Calculated properties

Formula	Space group	System	Functional	Remark	Result
MnP-type iridium monosilicide	Pnma, #62	(011) face	RPBE	-	OH adsorption energy (RPBE) -0.98 eV; OOH adsorption energy (RPBE) 2.59 eV; RPBE adsorption energy difference (OH minus OOH) -3.57 eV
monoclinic Cu₂Tb₃Ge₄	C2/m, #12	-	RPBE	−1.68 eV and −1.45 eV on other faces	OH adsorption energy (RPBE) -1.07 eV
hexagonal InMg₂N	P6₃/mmc, #194	(0001) face	RPBE	-	OH adsorption energy (RPBE) -2.01 eV; DFT-RPBE adsorption energy E_ads of Cl -2.65 eV; E_ads(Cl) − E_ads(OH) (RPBE) -0.645 eV
Sr2Cu3Ge5	Ibam	(101) surface, slab: large	RPBE	-	OH adsorption energy (RPBE) -0.33 eV; CO adsorption energy (RPBE) -0.65 eV; RPBE adsorption energy difference (OH minus CO) 0.31 eV
Ti3MoGa2	P-3m1	slab: large	RPBE	−1.41 eV and −1.85 eV on other faces	OH adsorption energy (RPBE) -2.027 eV
orthorhombic Pd₇Se₄	P2₁2₁2, #18	(001) face	RPBE	-	OH adsorption energy (RPBE) 0.78 eV; OOH adsorption energy (RPBE) 4.25 eV; RPBE adsorption energy difference (OH minus OOH) -3.474 eV
tetragonal Au₃Pd	I4/mmm, #139	(112) face, slab: large	RPBE	-	OH adsorption energy (RPBE) 1.33 eV; OOH adsorption energy (RPBE) 4.32 eV; RPBE adsorption energy difference (OH minus OOH) -2.993 eV
AgRhTe4	P2/m	(100) surface	RPBE	-	OH adsorption energy (RPBE) 0.61 eV; OOH adsorption energy (RPBE) 3.91 eV; RPBE adsorption energy difference (OH minus OOH) -3.299 eV
hexagonal Zn₄Mg₆Ba	P6̄m2, #187	(101̄0) face	RPBE	-	OH adsorption energy (RPBE) -1.48 eV; DFT-RPBE adsorption energy E_ads of Cl -2.48 eV; E_ads(Cl) − E_ads(OH) (RPBE) -0.997 eV
orthorhombic AgPd₂Ca₂	Immm, #71	(001) face	RPBE	-	OH adsorption energy (RPBE) -1.64 eV; OOH adsorption energy (RPBE) 1.54 eV; RPBE adsorption energy difference (OH minus OOH) -3.18 eV
orthorhombic Zn₁₁Gd₃	Immm, #71	(123) face	RPBE	-	OH adsorption energy (RPBE) -1.14 eV; DFT-RPBE adsorption energy E_ads of Cl -1.88 eV; E_ads(Cl) − E_ads(OH) (RPBE) -0.741 eV
hexagonal Zn₃Hf	P6₃/mmc, #194	(101̄0) face, slab: large	RPBE	-	OH adsorption energy (RPBE) -0.52 eV
tetragonal Fe₅SiB₂	I4/mcm, #140	(001) face, slab: large	RPBE	-	OH adsorption energy (RPBE) -0.88 eV
LiPb3	I4/mmm	-	RPBE	−0.92 eV on another face	OH adsorption energy (RPBE) -0.25 eV
orthorhombic ThNd₂Si₄	Immm, #71	(001) face	RPBE	-	OH adsorption energy (RPBE) -1.50 eV
γ-titanium monoaluminide	-	(110) face	RPBE	-	OH adsorption energy (RPBE) -0.96 eV; DFT-RPBE adsorption energy E_ads of Cl -1.46 eV; E_ads(Cl) − E_ads(OH) (RPBE) -0.505 eV
rock-salt nickel monoxide	-	(100) face	RPBE	-	OH adsorption energy (RPBE) 0.182 eV
monoclinic PtSe₄	P2₁/c, #14	(100) face	RPBE	-	OH adsorption energy (RPBE) 1.48 eV; OOH adsorption energy (RPBE) 4.83 eV; RPBE adsorption energy difference (OH minus OOH) -3.345 eV
orthorhombic RhNi₅Fe₆	Cmmm, #65	(132) face	RPBE	-	OH adsorption energy (RPBE) -0.42 eV; DFT-RPBE adsorption energy E_ads of Cl -1.24 eV; E_ads(Cl) − E_ads(OH) (RPBE) -0.823 eV
orthorhombic InHgAg₆	Amm2, #38	(001) face	RPBE	relaxed again into space group P-6m2, with a volume 8% larger than its try's	OH adsorption energy (RPBE) 0.35 eV
cubic PtBiTe	P2₁3, #198	(100) face	RPBE	-	OH adsorption energy (RPBE) 0.75 eV; OOH adsorption energy (RPBE) 4.06 eV; RPBE adsorption energy difference (OH minus OOH) -3.311 eV
hexagonal Pd₆NaSi₄	P6̄m2, #187	(0001) face	RPBE	-	OH adsorption energy (RPBE) -0.53 eV
Cu3SbSe4	I-42m	(102) surface	RPBE	-	OH adsorption energy (RPBE) 0.69 eV; OOH adsorption energy (RPBE) 4.13 eV; RPBE adsorption energy difference (OH minus OOH) -3.441 eV
LiAg3In	R-3m	slab: large	RPBE	−0.88 eV on another face	OH adsorption energy (RPBE) -1.27 eV